{"compound": "a-InGaZnO₄ obtained at a quenching rate of 270 K ps⁻¹", "system": "O atom (bonded to 1 In and 2 Ga at 1.83 to 2.07 Å), defect-free, quenched sample 5", "method": "LAK on r2SCAN geometries", "remark": "such values missed their lab check; a learned potential made the glass", "oxygen-17 quadrupolar coupling C_Q [MHz]": 4.23}